{"compound": "Fe2 Ni1 O12 P3", "space_group": "R-3c, #167", "system": "at a temperature of 600 K", "method": "r²SCAN+U", "frequency below which heat is carried in 100 nm grains (50%) [cm-1]": 64, "frequency below which heat is carried in 100 nm grains (90%) [cm-1]": 192}
{"compound": "Mg1 Rb2 Te2", "space_group": "Ibam, #72", "system": "at a temperature of 300 K", "method": "r²SCAN+rVV10", "frequency below which heat is carried in 100 nm grains (50%) [cm-1]": 30, "frequency below which heat is carried in 100 nm grains (90%) [cm-1]": 92}
{"compound": "F6 Li2 Pd1", "space_group": "P4_2/mnm, #136", "system": "at a temperature of 300 K", "method": "DFT (r2SCAN)", "frequency below which heat is carried in 100 nm grains (50%) [cm-1]": 76, "frequency below which heat is carried in 100 nm grains (90%) [cm-1]": 217}
{"compound": "Cu2MoO5", "space_group": "C2/m", "system": "at 300 K", "method": "DFT (r2SCAN)", "frequency below which heat is carried in 100 nm grains (50%) [cm-1]": 50, "frequency below which heat is carried in 100 nm grains (90%) [cm-1]": 252}